DFT results

Task: estimate the DFT-r2SCAN result for NaCl-type gadolinium bismuthide.
Answer: energy of formation -1.1 eV/atom